Simulation summary

La₆Zr₃O₂ (space group I4/mmm) by DFT-PBEsol (remark: without LO-TO splitting) -> maximum zone-center phonon frequency (no LO-TO splitting) 348 cm^-1
Y₂Ni₆B (space group Fm3̄m) by DFT-r2SCAN -> average volume per atom 13.0 Å³/atom
La₃ScO (space group Pm3̄m) by DFT-PBEsol -> average volume per atom 25.5 Å³/atom
Al₂PAs (space group R3m), +1.5% biaxial strain parallel to (0001) by GFN1-xTB (tight binding) -> E(ε) − E(0) 4.226 meV atom⁻¹, mean in-plane normal stress in the tension-positive convention 2.048 GPa
Mg₃HgTe₄ (space group P4̄3m), at 8 GPa by PET-OMat-S (machine-learned potential) (remark: without LO-TO splitting) -> maximum zone-center phonon frequency (no LO-TO splitting) 316 cm^-1
B1 titanium monocarbide, ε_[001] = +1.5%, uniaxial by PET-MAD-S 1.6 (machine-learned potential) -> E(ε) − E(0) 3.047 meV atom⁻¹, uniaxial stress (tension positive) 6.259 GPa
Gd3CuAg2O6 (space group C2/m) by DFT-r2SCAN -> magnetic moment 1.75 μB per atom
hcp aluminum (space group P6₃/mmc) by HISS -> density of states N(E) averaged over approximately E_F ± 0.4 eV 0.338 states/eV per atom